Crystal; Theory; Remark; Thermochemical threshold at 0 K [eV]
gas-phase dissociative ionization e⁻ + PdMe → Pd⁺ + CH3 + 2 e⁻; ωB97M-V//ωB97X-D3(BJ); not checked against measurements; 9.95